According to N12, RbCaIrH6 [F-43m] has a stiffness matrix element C11 of 66.53 GPa, a stiffness matrix element C12 of 22.04 GPa and a stiffness matrix element C44 of -0.13 GPa.